CaFe2As2 (I4/mmm): theory against experiment

### Néel temperature
| source | value | notes |
|---|---|---|
| lab | 170 K | - |
| lab | 173.5 K | single crystal, on heating, simultaneous with structural transition, neutron diffraction |
| lab | 173 K | Fe sublattice, undoped |
| lab | 168 K | single crystal, spin-density-wave transition, coincides with structural transition, on warming, relaxation calorimetry |
| DFT (r2SCAN) | 247 K | calculated |